Simulation summary

[DFT (LDA)] Ga3PAsSb in P3m1: formation energy = -0.2 eV/atom
[PBE+D2] As2O3 (arsenious oxide) in Fdd2: formation energy = -1.1 eV/atom [lab value: As2O3 (claudetite (monoclinic), P21/c): formation enthalpy = -654.8 kJ/mol]
[DFT-PBE] NiAs-type aluminium arsenide (remark: doubtful: it includes the strain energy of another functional's geometry): formation energy = -0.2 eV/atom [lab value: AlAs (cubic, F-43m): formation enthalpy = -116.3 kJ/mol, or -0.6027 eV/atom (298 K)]
[DFT-PBE] BaSrHf2O6 in I-42m (remark: doubtful: it includes the strain energy of another functional's geometry): formation energy = -3.4 eV/atom
[DFT-PBE] Ca2SrBa3K2 in R3m: formation energy = 0.1 eV/atom
[DFT (LDA)] Hf2AlRbO6 in P4/mmm: formation energy = -3.4 eV/atom
[PET-MAD-S 1.6 (machine-learned potential)] ZnMgSe2 in P3m1: formation energy = -1.2 eV/atom
[DFT-PBE] Al5PAs4 in R3m: formation energy = -0.5 eV/atom
[DFT (LDA)] HfTiSi4 in Amm2 (remark: doubtful: it includes the strain energy of another functional's geometry): formation energy = -0.6 eV/atom
[DFT-PBE] SnTiSrBaO6 in I-4: formation energy = -2.6 eV/atom
[optB88-vdW] 1T-NbS2 in P-3m1, sheet, 1 layer (remark: doubtful: it includes the strain energy of another functional's geometry): formation energy = -1.1 eV/atom
[DFT-PBE] SnNi3O4, 2D sheet: formation energy = -0.7 eV/atom
[DFT-PBE] Al4CuCdO8 in F-43m (remark: doubtful: it includes the strain energy of another functional's geometry): formation energy = -2.4 eV/atom
[MS2] Al5GaP5As in Cm (remark: doubtful: it includes the strain energy of another functional's geometry): formation energy = -0.7 eV/atom
[PET-OMat-S (machine-learned potential)] YCu2Ge2 in I4/mmm: formation energy = -0.5 eV/atom
[DFT (LDA)] TiScN2 in Pmmn: formation energy = -2.3 eV/atom
[DFT-PBEsol] PtSeTe in P3m1: formation energy = -0.4 eV/atom
[DFT (r2SCAN)] K4MgNi3F12 in Im-3m (remark: not the ground state): formation energy = -2.9 eV/atom
[DFT-PBEsol] LiMgFe4O8 in F-43m (remark: not the ground state; doubtful: the run may have ended in a false, metastable or unconverged electronic or spin state): formation energy = -1.5 eV/atom
[DFT (r2SCAN)] Ti2Hf3SiC6 in P31m (remark: doubtful: it includes the strain energy of another functional's geometry): formation energy = -0.6 eV/atom
[MACE-MPA-0 (machine-learned potential)] Al2CuAg in R3m: formation energy = 0.0 eV/atom
[DFT-PBEsol] InAlPSb in Cm (remark: doubtful: it includes the strain energy of another functional's geometry): formation energy = -0.2 eV/atom
[r2SCAN+rVV10] Ni2SbTe2 in P63/mmc, sheet, 1 layer (remark: doubtful: it includes the strain energy of another functional's geometry): formation energy = -0.2 eV/atom
[DFT (r2SCAN)] TiWTa2Ge4Si4 in C222: formation energy = -0.2 eV/atom
[DFT (r2SCAN)] TiS (titanium monosulphide) in P63/mmc: formation energy = -1.6 eV/atom [lab value: formation enthalpy = -65 kcal/mol (298 K)]
[DFT-PBE] MoZrS4 in Cm, 2D sheet, 1 layer (remark: doubtful: it includes the strain energy of another functional's geometry): formation energy = -1.1 eV/atom
[PBE+D3(BJ)] Al2SrSi2 in P-3m1 (remark: doubtful: it includes the strain energy of another functional's geometry): formation energy = -0.3 eV/atom
[DFT (r2SCAN)] Sn3Ge3C2 in R3m (remark: doubtful: it includes the strain energy of another functional's geometry): formation energy = 0.7 eV/atom
[PET-OMAD-S (machine-learned potential)] Ti2CSi in Imm2: formation energy = -0.6 eV/atom
[SevenNet-l3i5 (machine-learned potential)] SiGe in Iba2: formation energy = 0.2 eV/atom
[MACE-MPA-0 (machine-learned potential)] Pb6SeSTe4 in Cmmm: formation energy = -0.4 eV/atom
[MACE-MPA-0 (machine-learned potential)] Sc4In2AlGaN8 in Fmm2: formation energy = -1.0 eV/atom